DFT results

Task: estimate the DFT (r2SCAN) result for Bi2SeCl (space group R-3m).
Answer: peak thermoelectric power factor (PF) for holes along the most favourable axis at room temperature with a constant relaxation time of 10 fs 19.9 μW/(cm K²), transport effective mass of electrons for n = 10²⁰ cm⁻³ at room temperature 0.56 m_0, p-type conductivity mass at room temperature and a doping level of 10²⁰ cm⁻³ 0.39 m_0, two-signed Seebeck coefficient at room temperature -22 μV K⁻¹ and complexity factor (n-type, 10²⁰ carriers/cm³, 300 K) 6.2